Simulation summary

According to RPBE//r²SCAN+rVV10, the reaction O-H* + HfCp2Me2 → O-Hf(C5H5)2Me* + CH4 (first ligand exchange) on monoclinic HfO2(-111) with hydroxyl coverages of 2.3 OH/nm² (terminal) and 2.3 OH/nm² (bridging) (1.31 nm² slab cell) (remark: r2SCAN+rVV10 missed its lab check on barriers) has a transition-state energy relative to the adsorbed state of 0.61 eV, a relative energy of the transition state (zero = separated reactants) of 1.12 eV, a reverse barrier height with respect to the products in their adsorbed state of 2.03 eV and an overall kinetic barrier for reaction and desorption (largest cumulative climb between any state and a later one) of 1.12 eV.
At the harmonic transition-state theory on optB88-vdW//rev-vdW-DF2 level, the H-transfer step from adsorbed CH2CHCH2O to the Cu(111) surface, CH2CHCH2O* → CH2CHCHO* + H* (remark: the same calculation in rev-vdW-DF2 missed its lab check on barriers) shows a log10 of the rate constant of the forward reaction in s⁻¹ at 200 °C of 4.2, a log10 of the rate constant of the forward reaction in s⁻¹ at 300 °C of 5.8, a log10 of the rate constant of the forward reaction in s⁻¹ at 400 °C of 6.9 and a log10 kb (s⁻¹ per site, unit coverages) at 300 °C of 7.0.
According to harmonic transition-state theory on optB88-vdW//rev-vdW-DF2, the reaction cyclo[CH(SiH2)CHCHCHCH]* → cyclo[CH(SiH)CHCHCHCH]* + H* on Si-terminated C49-TiSi2(021) (axes a < c < b) (remark: the same calculation in rev-vdW-DF2 missed its lab check on barriers; the saddle has no imaginary mode on a rigid slab; the surface itself rearranges; the barrier may be too low, as DFT didn't follow the whole path) has a log10 of the rate constant of the forward reaction in s⁻¹ at 200 °C of 9.3, a log10 of the rate constant of the forward reaction in s⁻¹ at 300 °C of 9.9, a log10 of the rate constant of the forward reaction in s⁻¹ at 400 °C of 10.4 and a log10 kb (s⁻¹ per site, unit coverages) at 300 °C of 4.7.
At the TASK level, B2 rhodium aluminide (remark: not checked against measurements) shows a ρλ at constant λ of 16.8 ×10⁻¹⁶ Ω m².
At the rev-vdW-DF2 level, the band of the torsion of OH2 bonded to Ga (mixed with the torsion of OH bonded to Ga; the 3rd highest in wavenumber of 3 such; one mode per cell) on GaN(0001) slab with its topmost Ga atoms present as 75% Ga–OH and 25% Ga–H2O (lateral cell size 1.0 nm²) (remark: not checked against measurements; the slab has an unscreened polarization field) shows a surface-normal component of the infrared intensity per cell of 0.1 km/mol.
At the DFT (PBEsol) level, the band of the symmetric B-Cl stretch of Cl bonded to B (mixed with the motion of the slab's own bonds; Si-B stretch of B bonded to two Cl and Si; one mode per cell) at the reacting site after the step Si-H* + BCl3 → Si-BCl2* + HCl on Si(100)-(2×1), with one H on each dimer atom (1.2 nm² cell) (remark: the product may have lower forms) shows an avg. bond length (stretching bonds) of 1.748 Å.
According to DFT (PBEsol), BaTiO3 with the perovskite structure ((111) film at 0% biaxial strain, space group Cm, pseudocubic axes a ≤ b ≤ c) (remark: not checked against measurements; functionals give different space groups; the cell is polar, so this may be a frozen ferroelectric's response) has an ionic contribution to the polarization based on formal charges of 22.6 μC cm⁻².
According to r²SCAN on r²SCAN+rVV10 geometries, a surface Ir atom (bonded to H and 9 Ir; 1.2 Å below the adsorbate-free surface's top heavy atom) beside reacted HCHO (split into CHO (on Ir and O) and H (on Ir)) on (2×2) phase of fcc-site O on Ir(111) at 1/4 ML coverage (coverage = 0.98/nm2) (remark: other products may be lower) has a Bader effective charge of iridium in the ground state of 0.01 e and a Bader charge on Ir in the core-hole state, including the charge of the hole of -0.19 e.
According to hybrid DFT (HSE06), Va_{Zn} in zinc-blende ZnS (lowest-energy configuration for each charge state) (remark: not checked against measurements) has a relaxation volume in charge state 0 of 2.4 Å3, a min. slope of formation energy vs. (001) biaxial tensile strain across orientational variants of the defect, charge 0 of -45 meV/%, a largest (most positive or least negative) strain derivative of the formation energy among defect orientations, (001) biaxial tension, q = 0 of 62 meV/%, a lowest slope of formation energy vs. tensile strain among defect orientations, uniaxial stress along [110], charge 0 of -23 meV/% and a strain derivative of the defect formation energy for uniaxial stress along [110] (tensile strain positive), charge state 0, maximum over defect orientations of 58 meV/%.
At the DFT (r2SCAN) level, a freestanding 0.39 nm thick membrane with (001) surface orientation, made of tetragonal moly disilicide (MoSi2) (I4/mmm, No. 139) (3 atomic layers, Si termination top and bottom, bulk-truncated d12(Si–Mo) = 1.29 Å) (remark: the relaxation wasn't fully converged; magnetic here, unlike the bulk, perhaps spuriously; functionals differ widely on its moments) shows a maximum magnetic moment per atomic site of 0.62 Bohr magnetons, a minimum local magnetic moment (negative if antiparallel to the largest) of 0.08 Bohr magnetons and a signed sum of atomic magnetic moments in the 3-atom cell of 0.78 Bohr magnetons.
According to ωB97M-V//ωB97X-D3(BJ), the gas-phase protolysis SiH(CH3)3 + N2H4 → Si(CH3)3(NHNH2) + H2 has a molar reaction enthalpy ΔrH at T = 298 K of -50.7 kJ mol⁻¹, a ΔGr at 1 bar and 100 °C of -40.1 kJ mol⁻¹, a ΔGr at 1 bar and 200 °C of -37.7 kJ mol⁻¹, a ΔGr at 1 bar and 300 °C of -35.6 kJ mol⁻¹ and a ΔGr at 1 bar and 400 °C of -33.8 kJ mol⁻¹.
According to HSE06 ΔSCF on HSE06+D3(BJ) geometries, an N atom (bonded to 3 B at 1.44 Å; 5.1 Å into the h-BN from the interface) in a stack of h-BN on monolayer WSe2 (remark: atoms' shifts narrowly missed their lab check; one small model of the interface) has a core-level N 1s binding-energy shift (relative to the mean line inside the h-BN) of 0.00 eV.
At the LAK on r²SCAN geometries level, an O atom (bonded to 4 In; 3.02 Å from the defect) at an O vacancy holding one H (charge +1; as H on metal; the missing O was bonded to 3 In; nearest metals In at 2.1 Å, In at 2.3 Å, In at 3.1 Å, In at 3.7 Å and In at 3.9 Å) in In2O3 in the amorphous phase (remark: such values missed their lab check; a learned potential made the glass; includes a lasting rearrangement of the glass) shows a ¹⁷O C_Q of 1.62 MHz.
According to LAK + Boltzmann transport with a constant relaxation time, tetragonal Hf2Hg (I4/mmm, No. 139) (structure optimized with r2SCAN) (remark: the same calculation in r2SCAN missed its lab check on Hall coefficients for a constant mean free path; the lattice has imaginary phonons at 295 K in one or more functionals; the mean Hall coefficient's sign depends on the scattering that is assumed) has an ordinary RH (B ∥ a, B → 0, 295 K) of -1.63 ×10⁻¹⁰ m³/C, a weak-field ordinary Hall constant at 295 K for a c-axis field (positive if hole-like) of 0.964 ×10⁻¹⁰ m³/C and a directionally averaged low-field Hall coefficient R0 at T = 295 K of -0.767 ×10⁻¹⁰ m³/C.
According to LAK on r²SCAN geometries, an In atom (bonded to 5 O; 2.68 Å from the defect) at interstitial H (charge -1; as a hydroxyl; nearest metals Ga at 2.5 Å, In at 2.7 Å, Ga at 3.2 Å, In at 3.2 Å and Ga at 3.5 Å) in amorphous In-Ga-Zn-O (In:Ga:Zn = 2:2:1) (remark: such values missed their lab check, which had only other elements; a learned potential made the glass; it may ionize in a larger cell; metals trap two of the electrons, and in HSE06 such forms are almost never as stable as charge +1; includes a lasting rearrangement of the glass) has a ¹¹⁵In quadrupolar coupling constant C_Q of 354 MHz.
According to RPBE//r²SCAN+rVV10, the reaction Mo(NtBu)2(NMe2)2 → Mo(NtBu)2(NMe2)* + NMe2* (Mo(NtBu)2(NMe2)2 = bis(tert-butylimido)bis(dimethylamido)molybdenum) on clean Pt(111) (lateral cell area: 1.07 nm²) (remark: r2SCAN+rVV10 missed its lab check on barriers; its electronic state is in doubt; the saddle may be that of another motion) has a ΔE‡ (from the adsorbed state) of 0.34 eV and a ΔETS (vs. separated reactants) of 1.28 eV.